{"compound": "trigonal Cu1 Ga2 Li1 O4", "space_group": "P-3m1", "method": "r2SCAN", "G [GPa]": 72, "E [GPa]": 187}
{"compound": "rhombohedral Ca2 O6 Sr1 W1", "space_group": "R3", "method": "HSE06", "formation energy per atom [eV atom⁻¹]": -2.83}
{"compound": "monoclinic La1 Na1 Se2", "space_group": "C2/m", "method": "r2SCAN", "density [g/cm^3]": 4.67, "E_compound − E_competing phases [meV atom⁻¹]": 38, "E_coh [eV atom⁻¹]": 4.50}
{"compound": "chalcostibite copper antimony disulfide (0 1 0)", "method": "r2SCAN+rVV10", "specific surface energy [J/m^2]": 0.44}